{"compound": "Pca2_1 HfO₂:(Al,Y) with 3.12% Al and 3.12% Y on the cation sublattice and 1.56% charge-compensating V_O on the O sublattice", "system": "relaxed lattice parameters and positions (zero stress), one Hf₃₀AlYO₆₃ SQS, no configurational averaging", "method": "r²SCAN", "remark": "not checked against measurements", "ε∞ (mean)": 4.60}